Calculated properties

crystal & symmetry & case & method & remark & result \\
\hline
(100) LiF & - & ligand transfer F* + SiH4 → H* + SiH3F, which hands H to a top Li atom (originally bonded to 5 F), 1.18 nm² slab cell & ωB97M-V//r2SCAN+rVV10 & not checked against measurements & E_ads before reaction (negative = bound) -0.23 eV; energy change of reaction at infinite separation of reactants and products, using the lowest-energy form of the surface found 1.42 eV \\
complex of InH₂F with SiH₃F formed when InHF₂ and SiH₄ exchange ligands in the gas phase & - & singlet spin state & r2SCAN-D4//ωB97X-D3(BJ) & not checked against measurements & ΔH_298 with respect to the isolated reactants -111.1 kJ mol⁻¹ \\
ordered Mg₀.₂₅Zn₀.₇₅Se & P4̄3m & Rh at the Mg position (Rh_Mg), alloy with ordered site occupancies & DD-RSH-CAM & - & emission FWHM at 300 K for hole capture in charge state -1 0.34 eV \\
wurtzite AlN & - & Al self-interstitial (Alᵢ), total magnetization (μB): 0 for q = +3, 1 for q = +2, metastable minimum for q = +2 & r2SCAN & one charge is never the lowest (negative U); one vibration describes it poorly; such barriers missed their lab check, and real ones can be far lower & classical thermal barrier for hole capture from the 1D configuration-coordinate model, starting charge state +2 1.11 eV \\
H₂(ads) → 2 H(ads) on Si-terminated Mo₃Si(110), Si precoverage 8.9 nm⁻² & - & slab cell with a surface area of 1.35 nm² & r2SCAN+rVV10//rev-vdW-DF2 & not checked against measurements & reaction energy E_rxn, non-interacting separate adsorbates -1.06 eV \\
free-standing (100) slab of tetragonal (P42/nmc) Hf₀.₅Zr₀.₅O₂ with 8 cation layers & - & indices in the a, b, c = 3.6, 3.6, 5.2 Å setting, Hf/Zr alternating plane by plane, after adsorption of 1 NH₃ per side per 37 Å² cell & r2SCAN+rVV10 & not checked against measurements; it may have no barrier to the lower form; only metastable & surface energy γ (mean of both faces, relative to the crystal and free NH3 at 0 K) 1.17 J/m^2; energy with respect to the bulk monoclinic (P21/c) phase and isolated NH₃ at 0 K 434.4 meV per cation; relative energy (vs. this slab's lowest-energy structure found) 25 meV per cation \\
Os2Al3 & I4/mmm & free-standing 0.47 nm diameter [100] nanowire, 4 atoms per repeat, as Al2Os2, 300 K, current along the wire & PBEsol on rescaled r2SCAN geometries & not checked against measurements; the relaxation wasn't fully converged & ballistic conductance 3.03 G₀; area-normalized ballistic conductance 1.33 ×10¹⁵ S/m²; specific ballistic conductance (G/A) divided by its bulk value 2.39; σ/σ_bulk in the constant relaxation time approximation with τ = τ_bulk 2.73; majority-spin ballistic conductance fraction G_maj/(G_maj + G_min) 34 % \\
2×2 Si(111) (adatoms plus rest atoms), clean & - & etch step SF4(g) → F (on 1 Si) + SF3 (on 1 Si) (SF4 breaking its S-F bond), 1.54 nm² slab cell & rev-vdW-DF2//r2SCAN+rVV10 & not checked against measurements & E_ads before reaction (negative = bound) -0.64 eV; energy change from the separated reactants to the product -3.68 eV \\
beta-Si₃N₄ & P6₃/m & Tc at the Si position (Tc_Si), charge 0, spin 1/2, about Cs symmetry, nucleus: Si with 4 N at 1.70 to 1.74 Å, 3.01 Å from the atom with the most spin, mean of 2 alike & r2SCAN on HSE06 geometries & the isotropic part lacks core polarization & isotropic ²⁹Si hyperfine parameter A_iso 4.56 MHz; axial spin-dipolar term b of the ²⁹Si A-tensor (A∥ = a_iso + 2b) -0.59 MHz \\
amorphous Ga-Zn oxide (Ga:Zn = 2:1) & - & O atom (bonded to 2 Ga and 2 Zn; 2.47 Å from the defect) (the higher in shift of 2 such) at an O vacancy with one H 2.5 Å away (charge -1; as H on metal; the missing O was bonded to 2 Ga and 2 Zn; the metals nearest to the vacant site are Zn at 1.6 Å, Ga at 2.1 Å, Ga at 2.2 Å, Zn at 2.4 Å and Ga at 3.6 Å) & r2SCAN & not checked against measurements; a learned potential made the glass; metals trap two of the electrons; without the cell's charged background, about 0.2 eV higher per unit of positive charge; with the core hole its sign may differ & ΔEB(O 1s, initial state) with respect to the pristine-film O average -0.19 eV; O 1s binding energy shift without final-state effects, relative to the same atom in the absence of the defect -0.14 eV \\
C-type Dy₂O₃ & - & Sr at the Dy position (Sr_Dy), 8a site, CN = 6 (O), d_avg = 2.28 Å & HSE06 & - & shortest Sr–O bond length, q = +1 2.39 Å; off-centre displacement of the Sr atom at charge +1 0.05 Å; shortest Sr–O bond length, q = -1 2.43 Å; off-centre displacement of the Sr atom at charge -1 0.00 Å \\
bare Ge(111), with adatoms and rest atoms (2×2) & - & etch step CH2F2(g) → CH2F (on 1 Ge) + F (on 1 Ge) (CH2F2 breaking its C-F bond), A_cell = 1.66 nm² & HSE06-D3(BJ)//r2SCAN+rVV10 & not checked against measurements & adsorption energy E_ads before reaction (negative = exothermic) -0.23 eV; E_rxn (product minus isolated reactants) -1.46 eV \\
SiC & F4̄3m & Si interstitial at the C-core 90° Shockley partial dislocation, Burgers vector 1/6⟨112⟩, line along ⟨110⟩, glide plane (111), core structure: glide set, with the double-period reconstruction, one defect per 12.3 Å of line & HSE06 on r2SCAN geometries & the same calculation in r2SCAN missed its lab check in Si; an electronic state is unsure & binding energy to the dislocation (positive = attractive) for a mid-gap Fermi level, charge state +1 at the core and +3 in the bulk 4.93 eV; defect–dislocation interaction energy at defect charge q = +2, with attraction counted as positive 5.44 eV; defect–dislocation interaction energy at defect charge q = 0, with attraction counted as positive 6.37 eV \\
β-phase ZrF₄(100) with a single added ZrF₄ unit & - & reaction Zr(tfac)4* → Zr(tfac)4(g) (tfac = trifluoroacetylacetonate) at the added Zr atom (originally bonded to 6 F), 1.54 nm² slab cell & RPBE//r2SCAN+rVV10 & not checked against measurements; a state may be metastable; crowded by its periodic images & energy cost of releasing the etch product from the surface into the gas phase -2.12 eV \\
bond-breaking step that turns adsorbed SiClI₂ into adsorbed SiI₂ plus chlorine adatom on Si/Ti-terminated Ti₅Si₃(0001) & - & - & harmonic transition-state theory on r2SCAN+rVV10//rev-vdW-DF2 & the same calculation in rev-vdW-DF2 missed its lab check on barriers; run without spin, with rev-vdW-DF2's change with spin added; the program warned about an electronic state; an earlier saddle may be higher; further bonds break past the saddle & log10 of the forward rate coefficient in s⁻¹ at 200 °C 9.2; log10 of the forward rate coefficient in s⁻¹ at 300 °C 9.8; log10 of the forward rate coefficient in s⁻¹ at 400 °C 10.2; log10 of the reverse reaction rate per site in s⁻¹ at unit coverages and 300 °C -3.3 \\
stibnite Sb₂S₃ & Pnma & interstitial F atom (Fᵢ) & r2SCAN+rVV10 & - & Q_Bader(F), q = +1 -0.76 e; Q_Bader(F), q = -1 -0.80 e \\
gaseous Sc(iPr)Cl2 & - & name: dichloro(isopropyl)scandium & G0W0@ωB97X-D3(BJ)//ωB97X-D3(BJ) & not checked against measurements & binding energy of occupied level 1 counted down from the HOMO, degenerate levels counted once 8.9 eV; binding energy of occupied level 2 counted down from the HOMO, degenerate levels counted once 11.5 eV; binding energy of occupied level 3 counted down from the HOMO, degenerate levels counted once 11.6 eV; binding energy of occupied level 4 counted down from the HOMO, degenerate levels counted once 12.0 eV; binding energy of occupied level 5 counted down from the HOMO, degenerate levels counted once 12.6 eV; binding energy of occupied level 6 counted down from the HOMO, degenerate levels counted once 12.8 eV \\
wurtzite GaN & - & interstitial Rh atom (Rhᵢ), charge 0, spin 1/2, about C1 symmetry, nucleus: N with 3 Ga at 1.85 to 2.10 Å and 1 Rh at 1.92 Å, 1.92 Å from the atom with the most spin & HSE06 & the sign means little, as η is near 1 & ¹⁴N quadrupole coupling constant e²qQ/h -1.01 MHz; asymmetry parameter η 0.97 \\
(0001) face of bare ruthenium & - & ordered monolayer of the amine C10H6F17N (R-NH2 → RNH2*, R = 1H,1H,2H,2H-perfluorodecyl), Γ = 2.65 molecules nm⁻², 1/cell & BEEF-vdW on rev-vdW-DF2 geometries & not checked against measurements & monolayer formation energy per molecule from the uncoated substrate and the vapor (negative values favorable) -1.73 eV; substrate workfunction (WF) before SAM deposition 5.24 eV \\
TiSi & Pnma & diffusion of interstitial He, along [010], the fastest diffusion direction & RPBE + harmonic transition-state theory on rescaled r2SCAN geometries and vibrations & not checked against measurements & log10 diffusivity (m²/s, T = 100 °C) -11.4; log10 diffusivity (m²/s, T = 400 °C) -9.4; log10 diffusivity (m²/s, T = 800 °C) -8.5; diffusion Ea (local Arrhenius slope, 400 °C) 0.32 eV; common logarithm of the diffusion frequency factor D₀ in m²/s at 400 °C -7.0 \\
amorphous In-Ga oxide (In:Ga = 1:2) & - & O atom (bonded to 1 In and 2 Ga; 3.89 Å from the defect) at interstitial H (charge -1; as a hydroxyl; nearest metals Ga at 2.5 Å, In at 2.7 Å, Ga at 3.1 Å, In at 3.2 Å and Ga at 3.2 Å) & HSE06 on r2SCAN geometries & such values missed their lab check; a learned potential made the glass; the structure isn't a minimum in HSE06; metals trap two of the electrons, and in HSE06 such forms are almost never as stable as charge +1; includes a lasting rearrangement of the glass & ¹⁷O quadrupolar coupling constant C_Q 3.18 MHz \\
gas-phase dissociative electron attachment e⁻ + Y(OH)(OiPr)2 → Y(OiPr)2⁻ + OH & - & - & r2SCAN-D4//ωB97X-D3(BJ) & not checked against measurements & thermodynamic threshold (T = 0 K) 4.44 eV \\
Ni(CH₂CHCH₂)₂(ads) → Ni(CH₂CHCH₂)(CH₂CHCH)(ads) + H(ads) on NiSi₂(111) (Si termination, I precoverage 5.2 nm⁻²) & - & slab cell with a surface area of 1.15 nm² & RPBE//rev-vdW-DF2 & the reactant is unbound in this method, so this means little & activation energy from the adsorbed reactant 0.95 eV \\
(111) face of bare iridium & - & ordered monolayer of the sulfonic acid C6H6O3S (R-SO3H → RSO3* + ½ H2, R = phenyl), Γ = 5.24 molecules nm⁻², 2/cell & BEEF-vdW on rev-vdW-DF2 geometries & not checked against measurements & substrate workfunction (WF) before SAM deposition 5.71 eV \\
rutile TiO2 & P42/mnm & Ga on Ti's site & HSE06 & the host's gap is unsure; not checked against measurements & ε(+/-) − Ev 0.56 eV \\
baddeleyite-type HfO₂ & - & C–Mg complex (C_O–Mg_Hf), charge -1, spin 1/2, on the O site with 3 Hf at a mean 2.08 Å, about C1 symmetry, nucleus: Hf with 7 O at 2.03 to 2.23 Å, 3.08 Å from the atom with the most spin & PBEsol on HSE06 geometries & this charge is never the stable one; the isotropic part lacks core polarization & ¹⁷⁷Hf Fermi contact hyperfine interaction 36.4 MHz; ¹⁷⁷Hf anisotropic hyperfine parameter b (A∥ = a + 2b) 2.09 MHz \\
alpha-Al2O3 & R-3c & Hf on Al's site next to Zn on Al's site, in its lowest form at each charge & HSE06 & not checked against measurements & relaxation volume in charge state -1 with the Fermi level at the valence band maximum 17.5 Å^3; relaxation volume of the defect with charge -1, electron chemical potential at the CBM 9.3 Å^3 \\
pristine (0001) facet of hexagonal-phase La₂O₃ & - & Si atom (in Cl3Si; bonded to 3 Cl, and to O of the surface) of reacted SiCl4 (split into Cl3Si (on La and O) and Cl (on La)), adsorption density 0.83 nm⁻² & r2SCAN on r2SCAN+rVV10 geometries & other products may be lower & atoms-in-molecules (AIM) charge on Si in the ground state 2.98 e \\
the reaction SiH2I2* → SiHI2* + H* on Si-terminated TaSi2(10-12) precovered with 3.9 N(CH3)2 per nm² & - & 1.53 nm² cell & harmonic transition-state theory on rev-vdW-DF2 & this method missed its lab check on clean surfaces' barriers; the surface itself rearranges; the layer rearranges into a higher form than its reference, and a lower one may exist; the barrier may be far too high, as the top wasn't joined to the reactant; no saddle, as the path falls straight to the products & log10 of the reverse reaction rate per site in s⁻¹ at unit coverages and 300 °C 6.3 \\
isolated F adatom on Mo(100) & - & - & transition-state theory on r2SCAN+rVV10 with PBEsol's prefactor & this method missed its lab check on barriers; the slab's magnetism may be an artefact & surface-diffusion hop rate per path, lowest-barrier direction, 25 °C 7.8e+09 s⁻¹; surface-diffusion hop rate per path, lowest-barrier direction, 100 °C 3.1e+10 s⁻¹; surface-diffusion hop rate per path, lowest-barrier direction, 250 °C 1.5e+11 s⁻¹ \\
reaction Zr(CH3O)(MeCp)* → Zr(CH3O)* + (MeCp)* on Si-terminated ZrSi2(021) (axes c < a < b) & - & - & r2SCAN+rVV10//rev-vdW-DF2 & this method puts whole depositions too far uphill & reaction energy E_rxn, non-interacting separate adsorbates 1.15 eV \\
Ga₂O₃ in non-crystalline form & - & one Kr atom & transition-state theory on PBE0-D3(BJ) on r2SCAN+rVV10 geometries & not checked against measurements; a learned potential made the glass; uncertain by an order of magnitude or more; a real film may be far more permeable; in some cells a lower path may be missing, or the barrier is only a lower bound for its path & log10 permeability in mol/(m s Pa) at 25 °C (dilute-gas limit, median of 5 cells) -95.6; log10 permeability in mol/(m s Pa) at 200 °C (dilute-gas limit, median of 5 cells) -65.6; log10 permeability in mol/(m s Pa) at 400 °C (dilute-gas limit, median of 5 cells) -50.4 \\